{"formula": "α-cristobalite SiO2(101) surface with 4.9 single silanol groups per nm²", "case": "O atom (in C4H11OSi; bonded to C and Si; accepting 2 H bonds from O) of the adsorbed product of the step O-H* + SiMe3(OEt) → O-SiMe2(OEt)* + CH4, coverage 0.61 per nm²", "xc": "HSE06 ΔSCF on r²SCAN+rVV10 geometries", "remark": "its lab check passed, but had no case like this; the product may have lower forms", "O 1s BE (vs. E_vac of the adsorbate-free surface, one-point calibration to experiment) [eV]": 538.30, "ΔBE(O 1s) vs. the substrate peak [eV]": 0.35}